| Compound | Symmetry | System | Theory | Isotropic ⁹Be hyperfine coupling a [MHz] | Axial ⁹Be hyperfine coupling b (A∥ = a + 2b) [MHz] | Quadrupole coupling eQVzz/h of ⁹Be [MHz] | Net spin on the atom (in its Voronoi cell) [electrons] |
|---|---|---|---|---|---|---|---|
| wurtzite gallium mononitride | #186 | nearest-neighbor Be$_\text{Ga}$–Mn$_\text{Ga}$ pair, charge +1, spin 1, about Cs symmetry, nucleus: Be with 3 N at 1.73 Å, part of the defect, 3.43 Å from the atom with the most spin | r2SCAN on HSE06 geometries | -0.12 | -0.29 | 1.77 | 0.006 |